Computed values

Within r2SCAN+rVV10, a free-standing (0001) film of 7 cation layers cut from wurtzite (P63mc) AlN (2×2 cell, with 3 × (OH⁻ added on the positive face and H⁺ added on the negative face), doped with 1 Lu for Al per 33 Å² cell, dopants in the outermost cation layer at the polarization's positive face) (remark: this method missed its lab check; includes a lasting rearrangement of the host) is found to have a Lu segregation energy relative to the film center, negative when favorable of -3.076 eV per Lu.

Within one-shot HSE06 on r2SCAN+rVV10 orbitals and geometries, an unsupported (-111) nanosheet comprising 6 cationic layers of m-ZrO2 (P21/c) (bare, doped with 2 Lu for Zr and 1 O vacancy per 44 Å² cell, dopants in the outermost cation layer) (remark: the same calculation in r2SCAN+rVV10 missed its lab check) is found to have a Lu segregation energy relative to the film center, negative when favorable of -0.735 eV per Lu.